Simulation summary

[DFT (r2SCAN)] Co-Ag compound Co₂Ag (P3̄m1, no. 164), Au at the Co position (Au_Co), Au doping level: 25%: density of states within about 0.4 eV of the Fermi energy = 0.736 states/eV per atom, spin polarisation of the electronic states near the Fermi level = -65.77 %, total spin moment ms of the cell = 5.755 Bohr magnetons, max. atomic spin moment ms = 2.137 Bohr magnetons
[r²SCAN+D3(BJ)] SnSSe (Cm): mean layer spacing = 6.108 Å
[optB88-vdW] Mn-Fe-Ni compound MnFeNi₂ (Pmmm, no. 47) (remark: doubtful: it includes the strain energy of another functional's geometry): formation energy per atom = 0.0 eV atom⁻¹
[DFT (r2SCAN)] LiSbO3 (R-3), (11-20) surface, 10.4 Å film: conduction band minimum below the vacuum level = 4.8 eV
[PBE+rVV10L] MnZnS2, (110) film, about 7 Å thick ({100} on the underlying cubic axes), with Ba for the outermost Mn: calculated energy band gap = 0.0 eV
[PBE+D3(BJ)] lutetium fluoride LuF₃ (P3̄m1, no. 164), (101̄0) facet, 6.6 Å thick film: IP = 8.8 eV
[PET-OMat-S (machine-learned potential)] silver cadmium oxide Ag₂CdO₄ (I4₁/amd, no. 141), neutral interstitial H (Hᵢ), 28-site supercell, all Δμ = 0 relative to the elemental phases: formation energy = -1.3 eV
[HSE06@PBE] β-PbF₂, (111) facet, 6.8 Å thick film: calculated energy band gap = 5.7 eV; vs experiment: bulk PbF2 (CaF2 type, Fm-3m): band gap = 5.0 eV (approximate)
[PBEsol+D3] SnGeO₄ (I4₁/a, no. 88), (001) facet, 10.9 Å thick film (remark: doubtful: it includes the strain energy of another functional's geometry): γ_surf = 1.1 J m-2
[DFT (PBEsol)] indium gallium oxide InGaO₃ (R3̄, no. 148), (0001) facet, 18.8 Å thick film: calculated energy band gap = 1.7 eV; vs experiment: bulk InGaO3 (β-Ga2O3 type, C2/m): band gap = 3.3 eV (approximate)
[DFT (PBE)] magnesium mercury zinc telluride Mg₂HgZnTe₄ (R3m, no. 160), (112̄0) facet, 4.6 Å thick film: conduction band minimum below the vacuum level = 3.4 eV
[DFT (PBEsol)] L12 Fe₃Pt: total magnetic moment per atom = 2.0 μB/atom; vs experiment: saturation moment per atom = 2.2 μB (Cu3Au (L1_2) type, ordered, extrapolated to 0 K, magnetization)